According to r2SCAN, Zr as a dilute alloying solute in V3GaC (Cmcm, No. 63) has a Zr solution enthalpy of 0.18 eV, an enthalpy of dissolution per Zr atom at saturation of 1.18 eV and a misfit volume of Zr of 8.5 Å^3.
At the r2SCAN level, Zr as a dilute alloying solute in B2 YRh shows a Zr solution enthalpy of -1.08 eV, an enthalpy of dissolution per Zr atom at saturation of 0.09 eV, a misfit volume of Zr of -4.3 Å^3 and a solute–vacancy binding energy of zirconium of -0.08 eV.
At the r2SCAN level, a dilute Zr solute in Hf2NbC2 (C2/c) shows a Zr solution enthalpy of -0.42 eV, an enthalpy of dissolution per Zr atom at saturation of -0.11 eV and a misfit volume of Zr of 1.2 Å^3.
At the r2SCAN level, Zr as a dilute alloying solute in MnFe6Co5 (Cmmm, No. 65) shows a Zr solution enthalpy of 0.66 eV, an enthalpy of dissolution per Zr atom at saturation of 1.21 eV and a misfit volume of Zr of 9.3 Å^3.